Q: What does PET-OMat-S (machine-learned potential) give for a neutral As vacancy (V_As) (site 3 of 5) in InGa₂B₂As₅ [Cm, monoclinic] (30-atom cell, from the pure elements)?
A: The formation enthalpy is 2.69 eV.

Q: What does DFT-PBEsol give for a neutral Ti self-interstitial (Tiᵢ) in Ti₅Co₃ [P6₃/mcm, hexagonal] (32-atom cell, Co-rich)?
A: The formation enthalpy is 2.23 eV.

Q: What does DFT-r2SCAN give for the (010) surface of Hf2Ti3Ge4 [P21/c] (10.3 Å film)?
A: The average nearest-neighbor distance is 2.597 angstrom, the film thickness measured between the outermost atomic centers is 9.119 angstrom and the min. internuclear distance is 2.533 angstrom.

Q: What does rMS-RPBEl give for ScAgAl [P6̄2c, hexagonal]?
A: The calculated E_gap is 0.00 eV.

Task: estimate the DFT (LDA) result for the (110) surface of BeO [F-43m] (5.4 Å film).
Answer: ionization potential (IP) 7.49 eV

Task: estimate the HISS result for neutral Au on the Ca site (Au_Ca) (next to 2 Au and 14 Zn) in Ca₃Au₂Zn₉ [C2/m, monoclinic] (28-atom cell).
Answer: average DOS within approximately ±0.4 eV of the Fermi level 0.298 states/eV per atom

Q: What does DFT-HSE06 give for GaAl₃B₄CN₇ [P1, triclinic] (close pair) (remark: doubtful: the cells may differ in a second way, such as a distortion that only some of them made, so their differences needn't come from the stated change)?
A: The calculated widest gap in the density of states around E_F is 3.814 eV and the calculated HOMO-LUMO gap is 3.814 eV.

Task: estimate the DFT-r2SCAN result for Sr₂Pd₄CuSi₃ [P4̄m2, tetragonal].
Answer: average DOS within approximately ±0.4 eV of the Fermi level 0.484 states/eV per atom

Q: What does DFT-r2SCAN give for the (110) surface of ZrTi2V2N5 [I4/mmm] (6.4 Å film)?
A: The magnetic moment per atom is 0.33 μB per atom.

Task: estimate the HISS result for LuSi [P21/m].
Answer: average DOS within approximately ±0.4 eV of the Fermi level 0.355 states/eV per atom

Task: estimate the DFT-r2SCAN result for a neutral Ba vacancy (V_Ba) (9-fold site) in Ba₃Ti₂S₇ [I4/mmm, tetragonal] (24-atom cell, from the pure elements) (remark: doubtful: the cell's symmetry or starting geometry may have kept it from a lower structure).
Answer: formation enthalpy 7.25 eV

Q: What does PET-OMat-S (machine-learned potential) give for a (1 1 1)-oriented surface of Ti₂Co₆B [Fm3̄m, cubic] (8.4 Å film)?
A: The γ_surf is 2.49 J m⁻².